Cr3V (001) (Cmcm), 6.0-Å-thick slab | LDA | work function 5.09 eV
TiCuNaS3 (Pnma), point defect Ni_{Cu}, 1/8 substitution | r2SCAN | unit-cell parameter a 12.91 Å | b 3.563 Å | c 9.573 Å | average of the 8 shortest interatomic distances from the doping site 2.481 Å | per-atom volume change ΔV/V_0 -0.198 %
CoCeSb2 (100) (P4/nmm), 6.5-Å-thick slab | PBEsol | density of states within about 0.2 eV of the Fermi energy 1.910 states/eV per atom | spin polarization around the Fermi energy 47.19 % | largest local spin magnetic moment μ_spin 0.559 μB
Ag2CdGeS4 (I-42m), (100) surface, 5.6 Å film | PBEsol | E_vac − E_VBM 5.86 eV
PtSnS2Se2 (Cm) | r2SCAN+D3(BJ) | electron effective mass 0.39 m_0
Ag3RbSe2 (P-3m1) | vdW-DF (remark: doubtful: it relaxed to a cell whose proportions differ from the given one's by over 8%) | harmonic average of the effective mass of holes over crystal directions 0.679 m_0 | Hill-averaged shear modulus G_H 9.18 GPa | Hill-averaged Young's modulus 23.28 GPa | stiffness matrix element C11 32.06 GPa | stiffness matrix element C12 14.77 GPa | stiffness matrix element C13 12.49 GPa
PdAg2F6 (P-31m), neutral Pd-on-Ag antisite, 27-atom cell | SCAN | net spin magnetic moment per cell 1 μB | largest local spin magnetic moment μ_spin 1.399 μB
AgBaSbSe3 (010) (P21/m), 6.3-Å-thick slab | r2SCAN | electron affinity (EA) 3.61 eV
ScTiN (Pnma), (100) surface, 5.3 Å film | MS-PBEl (remark: doubtful: the cells may differ in a second way, such as a distortion that only some of them made, so their differences needn't come from the stated change) | work function 3.13 eV
SnCaO3 (110) (Cmcm), 6.0-Å-thick slab | PET-OMAD-S (machine-learned potential) | surface energy σ 1.30 J m-2
MoTi2Zr (P4/mmm), point defect W_{Ti}, 1/16 substitution | PBEsol | density of states within about 0.4 eV of the Fermi energy 1.373 states/eV per atom
CaHSBr (P63mc), Se substituting for Br, 1 in 18 | r2SCAN | ΔE_sub 2.70 eV
Nb6MoCr (I4/mmm), Sb substituting for Cr, 1 in 4 | vdW-DF2 | density of states within about 0.4 eV of the Fermi energy 1.062 states/eV per atom
Zn5Hg2Se2Te5 (P1), point defect Hg_{i} (q = 0), 28-atom supercell | r2SCAN+D3(BJ)-ATM | calculated largest spacing between adjacent energy levels near the Fermi level 0.639 eV | calculated energy separation between the highest filled and lowest empty states 0.639 eV
Hf2SiGeO8 (I-4m2) | HSE06+BSE | BSE refractive index at 589 nm 2.010
Al3Pd2PtZr3 (10-10) (P-62m), 6.0-Å-thick slab | HSE06 | work function 3.44 eV
MoN (P3m1), point defect Re_{Mo}, 1/18 substitution | PBEsol | ΔE_sub 1.95 eV
AlAuTa2 (110) (P4mm), 10.1-Å-thick slab | HSEsol | work function 4.55 eV
CuBiS2 (Fdd2), (100) surface, 7.6 Å film | PBEsol | mean NN distance 2.320 Å | slab thickness d between the centres of the outermost atoms 6.022 Å | smallest interatomic separation 2.183 Å
La2PdGa (P4/mmm), (110) surface, 7.7 Å film | TASK (remark: doubtful) | density of states within about 0.2 eV of the Fermi energy 0.747 states/eV per atom
Sn2Au5Sb2 (C2/m) | PBEsol (remark: without LO-TO splitting) | highest phonon wavenumber at q = 0 (without LO–TO splitting) 142 1/cm
Mn3Ge (P63/mmc), Sb substituting for Ge, 1 in 6 | r2SCAN (remark: doubtful: the cell isn't fully relaxed) | density of states within about 0.4 eV of the Fermi energy 0.685 states/eV per atom | spin polarization around the Fermi energy -24.68 % | net spin magnetic moment per cell 60.56 μB | largest local spin magnetic moment μ_spin 3.489 μB
AlAgZr2 (P4/mmm), point defect Zr_{Ag} (q = 0), 32-atom supercell, elemental reference states | r2SCAN+D3(BJ)-ATM | defect formation energy 0.91 eV
Pb4CaS5 (I4/m), point defect Ca_{Pb} (q = 0), 40-atom supercell | HSE06 | calculated largest spacing between adjacent energy levels near the Fermi level 1.794 eV | calculated energy separation between the highest filled and lowest empty states 1.794 eV
Zn3AsBr2I (Pm), point defect v_{Zn} (q = 0) (next to 1 As and 3 Br), 28-atom supercell, elemental reference states | PBEsol | defect formation energy 2.29 eV
NiScLaS3 (P21/m), point defect v_{Ni} (q = 0), 24-atom supercell | PBEsol (remark: doubtful) | net spin magnetic moment per cell 0.294 μB | largest local spin magnetic moment μ_spin 0.091 μB
ScNaS2 (11-20) (R-3m), 5.6-Å-thick slab | LDA | E_vac − E_VBM 4.97 eV
CdHg2Zn2Te5 (C2), (100) surface, 10.0 Å film | AM05 | E_vac − E_VBM 5.14 eV
Na2RbCsSe2 (P4mm), point defect Na_{i} (q = 0), 24-atom supercell, elemental reference states | PET-OMat-S (machine-learned potential) | defect formation energy 1.49 eV
Y2SrBaF10 (C2/m) | PBEsol | volume 20.2 Å^3/atom
CaO, point defect Ag_{Ca}, 1/27 substitution | r2SCAN | calculated largest spacing between adjacent energy levels near the Fermi level 3.587 eV | calculated energy separation between the highest filled and lowest empty states 0.000 eV; vs measured: undoped CaO (Fm-3m): band gap 7.0 eV
MgPtGa3 (I4mm) | MS-B86bl (remark: doubtful: it includes the strain energy of another functional's geometry) | formation energy -0.44 eV per atom